Computed values

C3Si2Sn in P3m1 was studied in GGA-PBE, where its volume equals 12.4 Å³ per atom.

BeO4Te in I-4 was studied in MACE-MPA-0 (machine-learned potential), where its shear modulus (Hill average) equals 19.65 GPa, its Young's modulus (Hill average) equals 47.49 GPa, its elastic constant C11 equals 60.39 GPa, its elastic constant C12 equals -10.35 GPa, its elastic constant C13 equals 25.97 GPa and its elastic constant C33 equals 60.06 GPa.

Within HSE, a sheet of BiSbSe3 (+2% biaxial strain in its plane) (remark: doubtful) is found to have an electron affinity of 5.09 eV.

tetragonal rutile O2V was studied in GGA-PBE, where its lattice constant a equals 4.588 Å, its lattice constant c equals 2.843 Å, its density equals 4.603 g/cm³, its mean distance to the nearest neighbour equals 1.925 Å, its shortest distance from V to its first shell of neighbours equals 1.925 Å and its longest distance from V to its first shell of neighbours equals 1.946 Å. In the lab, O2V (P42/mnm) shows a = 4.555, c = 2.851 Å (rutile, metallic phase, above 340 K transition) and a density of 4.65 g/cm³ (C4 (rutile type)).

Within LDA, paraelectric LiNbO3 in R-3c (remark: doubtful) is found to have a hole mass (harmonic mean over directions) of 1.657 m_e.

Within PET-MAD-S 1.6 (machine-learned potential), As2CdSi in P3m1 is found to have a lowest optical phonon at the zone centre (negative if imaginary) of 51.90 cm⁻¹.

As4Hg2InV in I-4 was studied in PET-OMAD-S (machine-learned potential), where its volume equals 25.9 Å³ per atom.

Within GGA-PBEsol, AlGaIn2S6 in R3 (R3 configuration, 50% heteroatomic pairs) is found to have a calculated band gap of 0.92 eV.

Within GGA-PBEsol, PW in P63/mmc (relaxed at 2.5 GPa from wurtzite) is found to have a density of states within about 0.2 eV of the Fermi level of 0.923 states/eV per atom, a mean Fermi velocity of 4.219 10⁵ m/s and an enthalpy relative to the WC type structure of 812.4 meV/atom.

Within GGA-PBEsol, AuPb4 in Ccce (initial structure: Aea2 (No. 41)) is found to have a calculated band gap of 0.00 eV.

Within GGA-PBE, BP in R-3m is found to have a hole mass (harmonic mean over directions) of 0.264 m_e.

F3O4PSn3 in R3 was studied in GGA-PBE, where its mean electron mass equals 0.88 electron masses.

Within SCAN, Al2GaInN4 in P-42m is found to have a mean electron mass of 0.22 electron masses.

Within PBE+D3(BJ), MoSe4Ti in P-6m2 is found to have an energy of formation of -0.82 eV per atom.

Hf3ZrO8 in P-42m was studied in GGA-PBE, where its lattice constant a equals 5.101 Å, its lattice constant c equals 5.251 Å, its density equals 9.171 g/cm³, its mean distance to the nearest neighbour equals 2.074 Å, its shortest distance from Zr to its first shell of neighbours equals 2.079 Å and its longest distance from Zr to its first shell of neighbours equals 2.079 Å.

Within GGA-PBE, MnNbS4 in Amm2 (+2.4% biaxial strain parallel to (100)) is found to have a net moment of 0.00 μB per atom.

SSeTi in P-3m1 (fixed HfSSe cell) was studied in PBE+D3(BJ), where its elastic constant C44 equals 8.76 GPa.

Within Tersoff (force field), ordered Si0.5Ge0.5 in Amm2 (-1.2% biaxial strain parallel to (100)) is found to have an energy relative to the unstrained cell of 3.730 meV/atom and a mean in-plane stress, positive in tension of -2.390 GPa.

ordered W0.75Mo0.25Se2 in Cmcm was studied in optB88-vdW (remark: doubtful: it includes the strain energy of another functional's geometry), where its energy of formation equals -0.50 eV per atom.

Within GGA-PBEsol, Ba2NbO6Sc in P4/mmm (-2% biaxial strain parallel to (001)) is found to have an energy relative to the unstrained cell of 13.40 meV/atom and a mean in-plane stress, positive in tension of -7.889 GPa.

Within GGA-PBE, Ge5Sn in C2/m is found to have a lattice constant a of 13.86 Å, a lattice constant b of 4.185 Å, a lattice constant c of 11.82 Å, a density of 5.161 g/cm³, a mean distance to the nearest neighbour of 2.521 Å and a β of the conventional cell of 115.2 °.

HfO6Sr2Ti in C2/m was studied in MACE-MPA-0 (machine-learned potential), where its shear modulus (Hill average) equals 76.58 GPa, its Young's modulus (Hill average) equals 198.8 GPa, its Poisson's ratio (Hill average) equals 0.298, its longitudinal speed of sound in a polycrystal equals 6.490 km/s, its transverse speed of sound in a polycrystal equals 3.482 km/s and its elastic Debye temperature equals 491.3 K.

Hg3PbSeTe3 in P4/mmm was studied in GGA-PBEsol, where its density equals 9.536 g/cm³, its mean distance to the nearest neighbour equals 2.970 Å, its lattice constant a equals 6.103 Å, its lattice constant c equals 5.941 Å and its mean distance from the Pb site to its 6 nearest neighbours equals 3.024 Å.

Within r²SCAN, Ge2Si3Sn in P3m1 (remark: without LO-TO splitting) is found to have a top optical phonon of 471 cm⁻¹.